Computed values

crystal  case  method  remark  result
Al3Sc(111)/SiO2(0001) coincidence interface (α-quartz, O-terminated), Cl on Al site  one solute atom per 0.87 nm², matched at 3:4 surface cells, rotated by 30°, SiO2 strained by 1.7% and 1.7%  GGA-PBEsol  not checked against measurements; an idealized interface, with no sites tried inside the SiO2; the partner has distorted; a lower structure may exist  min E_seg vs. substitutional solute in bulk Al3Sc (E_seg < 0: segregation favored) -3.32 eV
Si substituting for Al at the Σ5 (210)[001] symmetric tilt grain boundary in L1_2-Al3Sc  substituting for Al 1.3 Å from the boundary plane, one solute atom per 1.12 nm²  r2SCAN meta-GGA  not checked against measurements  energy change on moving the solute from a substitutional site in bulk Al3Sc to the segregation site -0.44 eV
S on the Sc site at the coincidence interface between Al3Sc(111) and N-terminated TaN(0001) in the WC structure  substituting on the most compressed Sc site, one solute atom per 0.87 nm², matched at 1:4 surface cells, rotated by 0°, TaN strained by -1.6% and -1.6%  r2SCAN meta-GGA  not checked against measurements; an idealized interface, with no sites tried inside the TaN; the solute relaxes over 1 Å off that site  energy change on moving the solute from a substitutional site in bulk Al3Sc to the segregation site -0.39 eV
Si replacing Sc at the coincidence heterointerface of Al3Sc(111) and the Ti-terminated (111) face of TiN  one solute atom per 0.87 nm², matched at 1:4 surface cells, rotated by 0°, TiN strained by -3.4% and -3.4%  RPBE  not checked against measurements; an idealized interface, with no sites tried inside the TiN  min E_seg vs. substitutional solute in bulk Al3Sc (E_seg < 0: segregation favored) -1.62 eV
Cl substituting for Sc at the coincidence interface of Al3Sc(111) with two sheets of graphene  substituting on the most compressed Sc site, one solute atom per 0.87 nm², matched at 3:16 surface cells, rotated by 30°, graphene strained by 1.8% and 1.8%  r2SCAN+rVV10  not checked against measurements; an idealized interface, with no sites tried inside the graphene; the solute relaxes over 1 Å off that site  energy change on moving the solute from a substitutional site in bulk Al3Sc to the segregation site -0.68 eV